Calculated properties

[DFT-HSE06] La3Pd6Zn2Al, (10-10) film, about 10 Å thick (on the ordered crystal's own axes), with Y for the outermost La: computed band gap = 0.00 eV
[DFT-PBEsol] CoPdZn2 (P4/mmm, #123), (110) slab, 8.2 Å film: density of states within about 0.2 eV of the Fermi level = 0.816 states/eV per atom, spin polarisation near the Fermi level = -66.15 %, largest spin moment on one atom = 1.337 μB
[DFT-r2SCAN] Ba2RuN2 (I4/mmm), neutral N vacancy, 25-atom cell, from the pure elements: formation energy = 2.62 eV
[HSE12s] Ta3V2Mo3 (Immm, #71), (010) slab, 11.2 Å film: computed band gap = 0.00 eV
[TASK] LuIrAl (P-62m, #189), (10-10) slab, 17.9 Å film: density of states within about 0.2 eV of the Fermi level = 0.541 states/eV per atom
[DFT-PBEsol] BaCdAsF (P4/nmm, #129): volume = 22.7 Å³ per atom
[r2SCAN+rVV10] HfFeIn5 (Pmmm, #47), neutral antisite Hf on the Fe sublattice (Hf_Fe), 28-atom cell: density of states within about 0.4 eV of the Fermi level = 0.454 states/eV per atom, spin polarisation near the Fermi level = -8.54 %, net spin moment of the cell = 2.362 μB, largest spin moment on one atom = 2.469 μB
[DFT-HSE06] Na3Sr3As2Sb (P-62m, #189): computed band gap = 1.40 eV
[MACE-MPA-0 (machine-learned potential)] Pd4NiAlP (P4/mmm), Zn substituting for Pd, 1 in 16: substitution energy = 0.65 eV
[DFT-PBEsol] Pb6Se5Te (C2/m, #12): volume = 29.3 Å³ per atom
[DFT-r2SCAN] Ra2HgAs2 (P4/mbm, #127), Si dopant on an As site (Si_As), 1 in 12: lattice constant a = 8.657 Å, lattice constant c = 4.644 Å, mean distance from the doped site to its nearest neighbour = 2.341 Å, change in volume per atom = 0.528 %
[DFT-PBEsol] Ca4N2ClI (R-3m), (11-20) surface, 9.2 Å film: ionization potential = 3.29 eV